Calculations on holes in WMoS4 (P-3m1) with HSE06+SOC yield a largest ratio of power factor to scattering time at 300 K with a thermopower of at least 100 μV/K in magnitude of 2.4 ×10¹⁰ W/(m K² s), a largest ratio of power factor to scattering time at 600 K with a thermopower of at least 100 μV/K in magnitude of 8.1 ×10¹⁰ W/(m K² s) and a largest ratio of power factor to scattering time at 900 K with a thermopower of at least 100 μV/K in magnitude of 22 ×10¹⁰ W/(m K² s).
With HSE06+SOC, we obtain for electrons in As2Se2S (C2/m) a maximum power factor per unit relaxation time (PF/τ) at 900 K of 34 ×10¹⁰ W/(m K² s).
Calculations on electrons in C2H3KN8O2 (P-1) with HSE06+SOC yield a maximum power factor per unit relaxation time (PF/τ) at 900 K of 9.0 ×10¹⁰ W/(m K² s).
Calculations on electrons in Ba2SrBi2 (Cmc21) with r²SCAN+SOC (remark: The undoped crystal's own electrons and holes change the coefficient by 10 μV/K or more up to 10¹⁸ per cm³ at 900 K, and the second set's often at heavier doping and lower temperature too. Those values hang on the gap, and on giving electrons and holes the same relaxation time. r2SCAN usually makes a gap too narrow. HSE06 gives these bands a gap of 0.88 eV) yield a maximum power factor per unit relaxation time (PF/τ) at 600 K of 9.0 ×10¹⁰ W/(m K² s).